Compound	System	Method	Remark	AIE [eV]
gaseous CrO2(NMe2)	name: (dimethylamido)dioxochromium	ωB97M-V//ωB97X-D3(BJ)	not checked against measurements; spin-contaminated	8.83
gaseous NbF3(NEtMe)	name: (ethylmethylamido)trifluoroniobium	ωB97M-V//ωB97X-D3(BJ)	not checked against measurements	6.89
gaseous BMe2(NC4H8)	name: dimethyl(pyrrolidino)borane	B2GP-PLYP-D3(BJ)//ωB97X-D3(BJ)	not checked against measurements	8.17